crystal, case, functional, remark, result
amorphous In-Ga oxide (In:Ga = 1:2), "O atom (bonded to 2 In and 1 Ga; 3.69 Å from the defect) at an O vacancy holding one H (charge -1; as H on metal; the missing O was bonded to 1 In and 3 Ga; nearest metals Ga at 1.4 Å, Ga at 2.0 Å, Ga at 2.3 Å, In at 3.1 Å and Ga at 3.3 Å)", r2SCAN, "such values missed their lab check; a learned potential made the glass; metals trap two of the electrons, and in HSE06 such forms are almost never as stable as charge +1", ¹⁷O quadrupole coupling C_Q (eQV_zz/h) 5.25 MHz; electric-field-gradient (EFG) asymmetry η 0.17
amorphous 2:3:1 indium-gallium-zinc oxide, "O atom (bonded to 1 In and 2 Ga at 1.84 to 2.11 Å) (the higher in coupling of 2 such), quenched structure 6, no defects", r2SCAN, such values missed their lab check; a learned potential made the glass, ¹⁷O quadrupole coupling C_Q (eQV_zz/h) 4.30 MHz; electric-field-gradient (EFG) asymmetry η 0.82
amorphous 2:1:3 indium-gallium-zinc oxide, "O atom (bonded to 4 In; 3.23 Å from the defect) at an O vacancy (charge +2; the missing O was bonded to 3 In and 1 Ga; nearest metals In at 2.2 Å, In at 2.3 Å, In at 2.5 Å, Ga at 2.6 Å and Ga at 3.1 Å)", HSE06 on r2SCAN geometries, "such values missed their lab check; a learned potential made the glass; the sign means little, as η is near 1", ¹⁷O quadrupole coupling C_Q (eQV_zz/h) 3.19 MHz
amorphous In-Zn oxide (In:Zn = 1:1), "O atom (bonded to 3 In; 3.11 Å from the defect) at an O vacancy (charge +2; the missing O was bonded to 1 In and 2 Zn; nearest metals Zn at 2.1 Å, Zn at 2.1 Å, In at 2.5 Å, In at 3.4 Å and Zn at 3.5 Å)", r2SCAN, such values missed their lab check; a learned potential made the glass, ¹⁷O quadrupole coupling C_Q (eQV_zz/h) 5.40 MHz; electric-field-gradient (EFG) asymmetry η 0.43
amorphous In-Ga-Zn oxide (In:Ga:Zn = 2:1:2), "O atom (bonded to 2 In and 1 Zn; 3.94 Å from the defect) at interstitial H (charge -1; as H on metal; nearest metals Zn at 1.7 Å, Ga at 2.0 Å, Zn at 2.0 Å, Ga at 3.1 Å and Zn at 3.2 Å)", HSE06 on r2SCAN geometries, such values missed their lab check; a learned potential made the glass; usually not the lowest form at this charge, ¹⁷O quadrupole coupling C_Q (eQV_zz/h) 5.75 MHz
amorphous 1:1:4 indium-gallium-zinc oxide, "O atom (bonded to 1 In, 1 Ga and 2 Zn; 2.80 Å from the defect) at an O vacancy holding one H (charge -1; as H on metal; the missing O was bonded to 1 Ga and 2 Zn; nearest metals Ga at 1.6 Å, Zn at 1.7 Å, Zn at 2.3 Å, Zn at 3.1 Å and Zn at 3.2 Å)", r2SCAN, "such values missed their lab check; a learned potential made the glass; metals trap two of the electrons, and in HSE06 such forms are almost never as stable as charge +1; the sign means little, as η is near 1", ¹⁷O quadrupole coupling C_Q (eQV_zz/h) -2.69 MHz; electric-field-gradient (EFG) asymmetry η 0.96
non-crystalline Ga-Zn oxide of metal composition Ga:Zn = 5:1, "O atom (bonded to 3 Ga; 2.76 Å from the defect) at an O vacancy holding one H (charge -1; as H on metal; the missing O was bonded to 3 Ga and 1 Zn; nearest metals Ga at 1.6 Å, Ga at 1.7 Å, Ga at 2.3 Å, Zn at 2.6 Å and Ga at 3.4 Å)", HSE06 on r2SCAN geometries, such values missed their lab check; a learned potential made the glass; metals trap two of the electrons, ¹⁷O quadrupole coupling C_Q (eQV_zz/h) 6.15 MHz
amorphous 3:2:1 indium-gallium-zinc oxide, "O atom (bonded to 1 In and 2 Ga at 1.84 to 2.11 Å), quenched structure 3, no defects", HSE06 on r2SCAN geometries, such values missed their lab check; a learned potential made the glass, ¹⁷O quadrupole coupling C_Q (eQV_zz/h) 5.10 MHz
amorphous In-Ga-Zn oxide (In:Ga:Zn = 1:3:2), "O atom (bonded to 1 In, 1 Ga and 2 Zn; 3.85 Å from the defect) at interstitial H (charge -1; as H on metal; nearest metals Ga at 1.8 Å, Zn at 1.8 Å, Zn at 2.8 Å, In at 2.9 Å and Ga at 3.1 Å)", r2SCAN, such values missed their lab check; a learned potential made the glass; usually not the lowest form at this charge, ¹⁷O quadrupole coupling C_Q (eQV_zz/h) 3.67 MHz; electric-field-gradient (EFG) asymmetry η 0.67
amorphous 2:1:1 indium-gallium-zinc oxide, "O atom (bonded to 2 In, 1 Ga and 1 Zn; 3.96 Å from the defect) at interstitial H (charge +1; as a hydroxyl; nearest metals Zn at 2.5 Å, In at 2.6 Å, Zn at 2.7 Å, Ga at 2.9 Å and Zn at 2.9 Å)", LAK on r2SCAN geometries, such values missed their lab check; a learned potential made the glass; includes a lasting rearrangement of the glass, ¹⁷O quadrupole coupling C_Q (eQV_zz/h) -3.19 MHz
non-crystalline In-Zn oxide of metal composition In:Zn = 1:5, "O atom (bonded to 1 In and 3 Zn at 1.93 to 2.29 Å) (the lower in coupling of 2 such), quenched structure 3, no defects", r2SCAN, "such values missed their lab check; a learned potential made the glass; the sign means little, as η is near 1", ¹⁷O quadrupole coupling C_Q (eQV_zz/h) -2.26 MHz; electric-field-gradient (EFG) asymmetry η 0.94
amorphous 5:1:6 indium-gallium-zinc oxide, "O atom (bonded to 1 In, 1 Ga and 2 Zn at 1.82 to 2.29 Å), quenched structure 5, no defects", r2SCAN, such values missed their lab check; a learned potential made the glass, ¹⁷O quadrupole coupling C_Q (eQV_zz/h) -2.91 MHz; electric-field-gradient (EFG) asymmetry η 0.08